Simulation summary

## SiHF adsorbed on Ir(100)
optB88-vdW//rev-vdW-DF2 results
remark: the same calculation in rev-vdW-DF2 missed its lab check
formation energy w.r.t. HF(g) + SiH<sub>4</sub>(g) + H<sub>2</sub>(g): -3.17 eV

## gas-phase dissociative ionization e⁻ + Sn(NMe2)2 → Sn(NMe2) + NMe2⁺ (rearranged) + 2 e⁻
PBE0-D3(BJ)//ωB97X-D3(BJ) results
remark: not checked against measurements
0 K thermochemical limit for the reaction: 8.30 eV

## the gas-phase ligand exchange Ru(CH3)F4 + Al(CH3)3 → Ru(CH3)2F3 + Al(CH3)2F
PW6B95-D3(BJ) on a saddle from the learned potential OrbMol-v2 results
remark: not checked against measurements; DFT didn't confirm this saddle
transition-state electronic energy relative to the separated reactants (quartet path): -129.1 kJ/mol

## elemental silicon (Si), nearest-neighbor Se<sub>Si</sub>–Ga<sub>Si</sub> pair, total magnetization (μB): 0 for q = +1, 1 for q = 0
DFT-HSE06 results
remark: such values missed their lab check
Franck–Condon relaxation energy in charge state +1 after a vertical transition from charge state 0: 0.04 eV
Huang–Rhys factor in charge state +1, starting from the geometry of charge state 0: 1.9
ħΩ (charge +1, +1/0 configuration coordinate): 21 meV
Franck–Condon relaxation energy in charge state 0 after a vertical transition from charge state +1: 0.04 eV
Huang–Rhys factor in charge state 0, starting from the geometry of charge state +1: 1.8
ħΩ (charge 0, +1/0 configuration coordinate): 20 meV

## scission of surface-bound CNH<sub>2</sub> into surface-bound NH<sub>2</sub> and a carbon adatom on the Al/Ru termination of RuAl(110)
r2SCAN+rVV10//rev-vdW-DF2 results
remark: not checked against measurements; the slab's lower magnetic state isn't used
reaction energy with each species adsorbed separately: -0.08 eV

## amorphous-phase GeSe, reaction Ge-Ge + CH3OH → Ge-OCH3 + H-Ge of one molecule with one Ge-Ge bond, at one representative 2.72 Å bond, attacked Ge coordinated to 2 Se and 1 Ge, leaving Ge coordinated to 2 Se and 2 Ge at 114°, 115° and 127° to that bond
r2SCAN+rVV10 results
remark: this method missed its lab check on reaction energies; a learned potential made the glass; includes a lasting rearrangement of the glass
Gibbs energy of reaction Δ<sub>r</sub>G (25 °C, all partial pressures 1 bar): 1.58 eV
Gibbs energy of reaction Δ<sub>r</sub>G (400 °C, all partial pressures 1 bar): 2.30 eV
Gibbs energy of reaction Δ<sub>r</sub>G (900 °C, all partial pressures 1 bar): 3.21 eV

## clean monoclinic HfO<sub>2</sub>(-111) surface, F atom (bonded to Si, and to Hf of the surface; F-Si 1.68 Å, F-surface Hf 2.32 Å) of intact adsorbed SiF4, adsorbed at a surface density of 0.76 × 10¹⁴ per cm²
r2SCAN+rVV10 results
remark: at best metastable, as a reacted form is lower
Δz above the uppermost heavy atom of the adsorbate-free surface: 0.8 Å

## layered hexagonal AlN co-doped with 12.5 cat% Sr and 12.5 cat% Zr, held flat, relaxed lattice parameters and positions (zero stress), one Al<sub>36</sub>Sr<sub>6</sub>Zr<sub>6</sub>N<sub>48</sub> SQS, no configurational averaging
DFT-PBEsol results
remark: the same calculation in HSE06 missed its lab check
calculated E<sub>gap</sub> (counting any defect levels): 1.74 eV